Simulation summary

As3 La8 P1 Se4 in C2, no. 5 was studied in hybrid DFT (HSE06) (remark: doubtful: it includes the strain energy of another functional's geometry), where its formation energy referenced to the C2/c phases of La2AsSe and La2PSe equals 0.553 meV atom⁻¹.
As1 La8 P3 Se4 in C2, no. 5 was studied in optPBE-vdW (remark: doubtful: it includes the strain energy of another functional's geometry), where its formation energy referenced to the C2/c phases of La2AsSe and La2PSe equals 0.770 meV atom⁻¹.